{"compound": "bixbyite yttria", "system": "S atom occupying an O lattice site (SO)", "method": "DFT-r2SCAN", "remark": "this charge state isn't settled", "sulfur Bader net charge at a total defect charge of -1 [e]": -1.37}
{"compound": "orthorhombic germanium selenide", "system": "S atom occupying a Se lattice site (SSe)", "method": "r²SCAN+rVV10", "sulfur Bader net charge at a total defect charge of 0 [e]": -0.87}
{"compound": "zincblende aluminum arsenide", "system": "S atom occupying an As lattice site (SAs)", "method": "DFT-r2SCAN", "sulfur Bader net charge at a total defect charge of +1 [e]": -1.66}
{"compound": "hafnia", "space_group": "Pca2_1, orthorhombic", "system": "S atom occupying an O lattice site (SO), Wyckoff 4a site, coordinated by 3 Hf and 1 O, mean neighbour distance 2.21 Å", "method": "DFT-r2SCAN", "remark": "this charge state isn't settled", "sulfur Bader net charge at a total defect charge of -2 [e]": -1.18, "sulfur Bader net charge at a total defect charge of -4 [e]": -1.20}
{"compound": "ordered Hf0.5Zr0.5O2", "space_group": "P2_1, monoclinic", "system": "S atom occupying an O lattice site (SO), ordered alloy, lattice site 2a, coordination shell Zr ×2, Hf ×1, O ×1 at avg. 2.21 Å", "method": "DFT-r2SCAN", "sulfur Bader net charge at a total defect charge of +4 [e]": 1.14, "sulfur Bader net charge at a total defect charge of +2 [e]": -0.11, "sulfur Bader net charge at a total defect charge of 0 [e]": -1.13}
{"compound": "trigonal yttrium oxyfluoride", "system": "S atom occupying an O lattice site (SO)", "method": "DFT-r2SCAN", "sulfur Bader net charge at a total defect charge of +6 [e]": 2.63, "sulfur Bader net charge at a total defect charge of +4 [e]": 1.07, "sulfur Bader net charge at a total defect charge of +2 [e]": -0.18, "sulfur Bader net charge at a total defect charge of 0 [e]": -1.27, "sulfur Bader net charge at a total defect charge of -1 [e]": -1.29, "sulfur Bader net charge at a total defect charge of -2 [e]": -1.31}
{"compound": "tetragonal PbTiO3", "space_group": "P4mm", "system": "S on O's site, on the 1b site with 1 Ti neighbours at a mean 1.76 Å", "method": "DFT-r2SCAN", "sulfur Bader net charge at a total defect charge of +6 [e]": 1.87, "sulfur Bader net charge at a total defect charge of 0 [e]": -1.06}
{"compound": "magnesium oxide", "space_group": "Fm-3m, cubic", "system": "S atom occupying an O lattice site (SO)", "method": "DFT-r2SCAN", "sulfur Bader net charge at a total defect charge of 0 [e]": -1.69}
{"compound": "Cu2O", "space_group": "Pn-3m", "system": "S on O's site", "method": "DFT-r2SCAN", "sulfur Bader net charge at a total defect charge of 0 [e]": -0.73}